Simulation summary

We ran HSE06 on a carbon substitutional on oxygen (CO) in alpha-quartz SiO2 in P3_221 (charge 0, spin 1, about C1 symmetry, nucleus: C with 2 Si at 1.79 Å, part of the defect and with the most spin) and found that its ¹³C hyperfine A-tensor eigenvalue closest to zero is 26.0 MHz, its principal ¹³C hyperfine coupling constant of intermediate magnitude is 135 MHz, its A(¹³C) principal value (largest in magnitude) is 139 MHz and its part of the ¹³C hyperfine constant a_iso due to core-electron spin polarization is -82.2 MHz.
When Si on C's site in 4H-SiC in P63mc (4H polytype, charge +1, spin 1/2, on the quasi-cubic site of C, about C1 symmetry, nucleus: C with 4 Si at 1.87 to 1.91 Å, 3.11 Å from the atom with the most spin, mean of 2 alike) is calculated with HSE06, the ¹³C hyperfine A-tensor eigenvalue closest to zero is 3.97 MHz, the principal ¹³C hyperfine coupling constant of intermediate magnitude is 4.19 MHz, the A(¹³C) principal value (largest in magnitude) is 40.5 MHz and the part of the ¹³C hyperfine constant a_iso due to core-electron spin polarization is -13.8 MHz.
When a carbon substitutional on nitrogen (CN) in zincblende BN (charge 0, spin 1/2, about C3v symmetry, nucleus: C with 4 B at 1.56 to 1.74 Å, part of the defect and with the most spin) is calculated with HSE06, the ¹³C hyperfine A-tensor eigenvalue closest to zero is -31.0 MHz, the principal ¹³C hyperfine coupling constant of intermediate magnitude is -31.0 MHz, the A(¹³C) principal value (largest in magnitude) is 100 MHz and the part of the ¹³C hyperfine constant a_iso due to core-electron spin polarization is -48.1 MHz.
We ran HSE06 on a nitrogen–carbon defect pair (NO–CO) in baddeleyite-type HfO2 (charge +2, spin 1/2, on the O site with 3 Hf at a mean 2.08 Å and the O site with 3 Hf at a mean 2.08 Å, about C1 symmetry, nucleus: C with 1 N at 1.24 Å and 2 Hf at 2.27 to 2.38 Å, part of the defect and with the most spin) and found that its ¹³C hyperfine A-tensor eigenvalue closest to zero is -20.6 MHz, its principal ¹³C hyperfine coupling constant of intermediate magnitude is -21.8 MHz, its A(¹³C) principal value (largest in magnitude) is 100 MHz and its part of the ¹³C hyperfine constant a_iso due to core-electron spin polarization is -45.0 MHz.
We ran HSE06 on copper at a substitutional site (CuC) in cubic C in Fd-3m (charge -2, spin 1/2, about Cs symmetry, nucleus: C with 3 C at 1.49 to 1.50 Å and 1 Cu at 1.79 Å, 1.79 Å from the atom with the most spin) and found that its ¹³C hyperfine A-tensor eigenvalue closest to zero is 57.9 MHz, its principal ¹³C hyperfine coupling constant of intermediate magnitude is 57.9 MHz, its A(¹³C) principal value (largest in magnitude) is 161 MHz and its part of the ¹³C hyperfine constant a_iso due to core-electron spin polarization is -40.2 MHz.
When a carbon–antimony defect pair (C_i–Sb_Si) in c-Si (charge 0, spin 1/2, about Cs symmetry, nucleus: C with 3 Si at 1.77 to 1.80 Å, part of the defect, 1.77 Å from the atom with the most spin) is calculated with HSE06 (remark: rough, as it's sensitive to the k-mesh), the ¹³C hyperfine A-tensor eigenvalue closest to zero is -0.38 MHz, the principal ¹³C hyperfine coupling constant of intermediate magnitude is 0.46 MHz, the A(¹³C) principal value (largest in magnitude) is 5.26 MHz and the part of the ¹³C hyperfine constant a_iso due to core-electron spin polarization is -0.83 MHz.
We ran HSE06 on C on Si's site next to C on Si's site in β-Si3N4 in P63/m (charge +1, spin 1/2, about Cs symmetry, nucleus: C with 4 N at 1.46 to 1.53 Å, part of the defect, 1.46 Å from the atom with the most spin) and found that its ¹³C hyperfine A-tensor eigenvalue closest to zero is -26.8 MHz, its principal ¹³C hyperfine coupling constant of intermediate magnitude is -32.8 MHz, its A(¹³C) principal value (largest in magnitude) is -33.1 MHz and its part of the ¹³C hyperfine constant a_iso due to core-electron spin polarization is 4.03 MHz.
We ran HSE06 on a carbon substitutional on nitrogen (CN) in wurtzite AlN in P6_3mc (charge +2, spin 1/2, about Cs symmetry, nucleus: C with 1 N at 1.59 Å and 4 Al at 1.95 to 2.30 Å, part of the defect and with the most spin) (remark: this charge is never the stable one; the ground state is unsure) and found that its ¹³C hyperfine A-tensor eigenvalue closest to zero is -8.95 MHz, its principal ¹³C hyperfine coupling constant of intermediate magnitude is -9.80 MHz, its A(¹³C) principal value (largest in magnitude) is 158 MHz and its part of the ¹³C hyperfine constant a_iso due to core-electron spin polarization is -63.5 MHz.
When a vacancy–carbon defect pair (VAl–CAl) in alpha-Al2O3 in R-3c (charge 0, spin 1, about C1 symmetry, nucleus: C with 3 O at 1.28 to 1.29 Å, part of the defect, 6.52 Å from the atom with the most spin) is calculated with HSE06 (remark: the ground state is unsure), the ¹³C hyperfine A-tensor eigenvalue closest to zero is -0.33 MHz, the principal ¹³C hyperfine coupling constant of intermediate magnitude is -0.39 MHz, the A(¹³C) principal value (largest in magnitude) is 0.73 MHz and the part of the ¹³C hyperfine constant a_iso due to core-electron spin polarization is 0.00 MHz.